Simulation summary

## Au$_{2}$ClI (P4mm)
PBE+D3(BJ) results
lowest optical phonon frequency at Γ (imaginary shown as negative): -96.02 cm⁻¹

## SnGeSi4 (P3m1), +0.75% uniaxial strain along [1-100]
MACE-MPA-0 (machine-learned potential) results
lowest optical phonon frequency at Γ (imaginary shown as negative): 68.45 cm⁻¹